Computed values

compound & space group & case & method & remark & quadrupole coupling eQVzz/h of ⁴⁷Ti [MHz] \\
\hline
anatase TiO2 & I41/amd & N on O's site next to N on O's site, charge +1, spin 1/2, about Cs symmetry, nucleus: Ti with 5 O at 1.93 to 2.01 Å and 1 N at 2.05 Å, 2.05 Å from the atom with the most spin & PBEsol on HSE06 geometries & not checked against measurements; this charge is never the stable one & 14.8 \\